O vacancy near where SiO₂ meets the (11̄00) face of 4H-SiC, layer: amorphous SiO₂, distance from interface 2: 5.5 Å, bonded atoms: 2 Si / HSE06 (remark: one site in one model; one charge is only metastable; this method missed its lab check) / defect level (+1/0) above EV of 4H-SiC: -0.05 eV / +1/0 transition level below the CBM of 4H-SiC: 3.19 eV / (+1/0) charge transition level above the VBM of amorphous SiO₂: 2.30 eV / separation between the amorphous SiO₂ conduction-band edge and the +1/0 trap level, EC − Et: 5.17 eV
the reaction Ta(NH)Br3* → TaBr3* + NH* on N-terminated ε-TaN(10-11) / rev-vdW-DF2 (remark: this method missed its lab check; the saddle has no imaginary mode on a rigid slab; the barrier may be too low, as DFT didn't follow the whole path) / ETS − EIS, with the adsorbed reactant as initial state: 0.60 eV
rs-GaN with 25 cation% Ca and 25 cation% Hf, stress-free, Ga₂₄Ca₁₂Hf₁₂N₄₈ SQS supercell, one configuration / r2SCAN (remark: the same calculation in r2SCAN+rVV10 missed its lab check) / relative energy with respect to the wurtzite phase: 168.3 meV per formula unit
substrate-free ZrO₂ film 5 cation layers thick, cut parallel to the (101) plane of the tetragonal P42/nmc crystal, bare slab, lateral cell dimensions optimized, areas based on the original cut, indices in the 3.6 × 3.6 × 5.2 Å basis / r²SCAN+rVV10 (remark: not checked against measurements) / average bond length of 3-fold coordinated surface O: 2.20 angstrom / average Bader charge of surface O_3c: -1.34 e / average bond length of 4-fold coordinated surface O: 2.19 angstrom / average Bader charge of surface O_4c: -1.34 e
adlayer of N(CH₃)₂ on the Si-terminated (111) surface of C54 TiSi₂, surface cell area 1.36 nm² / rev-vdW-DF2 (remark: the surface itself rearranges) / electron work function at a surface coverage of 5.9 nm⁻²: 3.27 eV / Δq_Bader per adsorbate (mean, negative for electron gain) at 5.9 nm⁻²: -0.76 e
amorphous InZnO_x (In/Zn = 2/1), O atom (bonded to 4 In; 3.64 Å from the defect) at an O vacancy holding one H (charge +1; as H on metal; the missing O was bonded to 3 In; nearest metals In at 2.0 Å, In at 2.1 Å, In at 2.8 Å, In at 3.3 Å and In at 3.7 Å) / LAK on r²SCAN geometries (remark: such values missed their lab check; a learned potential made the glass) / ¹⁷O quadrupole coupling C_Q (eQV_zz/h): -2.78 MHz
Ru(CH3C(O)CHC(CH2)O)(acac)(CO)2 adsorbed on Ru(10-15), acac: acetylacetonate / rev-vdW-DF2 / shortest ruthenium-ruthenium bond from adsorbate to surface: 2.65 angstrom / shortest C–Ru bond length between adsorbate and surface: 2.03 angstrom / shortest O–Ru bond length between adsorbate and surface: 1.97 angstrom / shortest H–Ru bond length between adsorbate and surface: 1.99 angstrom / maximum C-C bond length within the adsorbate: 1.52 angstrom / longest C-O bond length in the adsorbate: 1.42 angstrom
InGaZnO₄ (amorphous, low density, 5.53 g/cm³), In atom (bonded to 6 O; 3.50 Å from the defect) at an O vacancy (charge 0; the missing O was bonded to 3 In and 1 Ga; nearest metals In at 1.7 Å, Ga at 1.8 Å, In at 2.4 Å, In at 2.6 Å and Zn at 3.3 Å) / HSE06 on r²SCAN geometries (remark: such values missed their lab check, which had only other elements; a learned potential made the glass; the sign means little, as η is near 1) / indium-115 quadrupolar coupling C_Q: -216 MHz